## C12H10Cl2ZnN2O4 (P-1)
r²SCAN+D3(BJ) results
formation energy: -0.47 eV per atom

## Ag₄NiSc₅ (#123)
PET-OMat-S (machine-learned potential) results
formation energy: -0.32 eV per atom

## IrBiF₆ (#148)
r²SCAN results
formation energy: -2.02 eV per atom

## CrIr2Te4 (C2/m)
r²SCAN results
remark: doubtful: it includes the strain energy of another functional's geometry
formation energy: -0.29 eV per atom